Crystal & System & Functional & Remark & 0 K thermochemical threshold energy [eV] \\
\hline
the gas-phase dissociative electron attachment e⁻ + YMe → Y + CH3⁻ & - & CCSD(T)//ωB97X-D3(BJ) & not checked against measurements; an atom's spin-orbit lowering may be too small & 2.82 \\
gas-phase dissociative ionization e⁻ + nPrCHO → CH2CH2CHO + CH3⁺ + 2 e⁻ & parent molecule: butanal & B2GP-PLYP-D3(BJ)//ωB97X-D3(BJ) & this method's mean absolute error is over its lab check's limit & 13.44 \\
gas-phase ion-pair formation e⁻ + SiH3(OMe) → SiH3⁻ + OCH3⁺ (rearranged) + e⁻ & - & B2GP-PLYP-D3(BJ)//ωB97X-D3(BJ) & not checked against measurements & 10.62 \\
the gas-phase ion-pair formation e⁻ + HfCl3(OtBu) → HfCl3⁻ + OtBu⁺ (rearranged) + e⁻ & - & ωB97M-V//ωB97X-D3(BJ) & not checked against measurements & 10.02 \\
the gas-phase ion-pair formation e⁻ + AlCl3(NMe3) → AlCl3⁻ + NMe3⁺ + e⁻ & - & B2GP-PLYP-D3(BJ)//ωB97X-D3(BJ) & not checked against measurements & 8.32 \\
dissociative attachment of an electron to an isolated Sn(O2CH) molecule yielding O2CH⁻ and atomic Sn & - & r²SCAN-D4//ωB97X-D3(BJ) & not checked against measurements; an atom's spin-orbit lowering may be too small & 0.74 \\
the gas-phase dissociative ionization e⁻ + Mo(CO)5(N2) → Mo(CO)4(N2) + CO⁺ + 2 e⁻ & - & ωB97M-V//ωB97X-D3(BJ) & not checked against measurements & 15.73 \\
the gas-phase ion-pair formation e⁻ + MoCl(PMe3) → Mo(PMe3)⁺ + Cl⁻ + e⁻ & - & B2GP-PLYP-D3(BJ)//ωB97X-D3(BJ) & not checked against measurements & 6.39 \\
the gas-phase dissociative ionization e⁻ + Zr(NEt2) → Zr⁺ + NEt2 + 2 e⁻ & - & ωB97M-V//ωB97X-D3(BJ) & not checked against measurements; a ground state's spin is unsure; an atom's spin-orbit lowering may be too small & 9.93 \\
Cl⁻ formation from gaseous InCl2I by electron-induced ion-pair dissociation, leaving InClI⁺ & - & CCSD(T)//ωB97X-D3(BJ) & not checked against measurements & 7.83 \\
GaCl2(OH2) + Cl⁻ channel of DEA to gaseous GaCl3(OH2) & - & B2GP-PLYP-D3(BJ)//ωB97X-D3(BJ) & not checked against measurements & 0.81 \\
OH⁺ + F + 2e⁻ channel in electron ionization of gaseous HOF & - & B2GP-PLYP-D3(BJ)//ωB97X-D3(BJ) & not checked against measurements & 14.78 \\